With DFT-r2SCAN, we obtain for Ho2Co2Al (Immm) (remark: metallic, and in good metals electrons carry most of the heat) a ratio of bulk to shear moduli (K/G) of 2.71, a speed of longitudinal sound waves of 3.91 km/s, a transverse sound velocity of 1.95 km/s, a mean sound speed of 2.18 km/s, a θD of 247 K and a lower limit of lattice thermal conductivity of 0.63 W m-1 K-1.
With r2SCAN+rVV10, we obtain for KNaMoS4 (P2_1/m) a Na quadrupolar coupling magnitude of 1.22 MHz, a frequency of the uppermost Na NQR line of 0.628 MHz, a Vzz(Mo) of 2.21 ×10²¹ V/m², an electric field gradient asymmetry η at the molybdenum nucleus of 0.48, a Mo quadrupolar coupling magnitude of 1.18 MHz and a frequency of the uppermost Mo NQR line of 0.339 MHz.